formula & symmetry & system & method & E$_{vac}$ − E$_F$ [eV] \\
\hline
orthorhombic Ni$_5$PdFe$_4$ & Pmmm, #47 & (110) surface plane, 4.1 Å thick film & HSE06 & 4.56 \\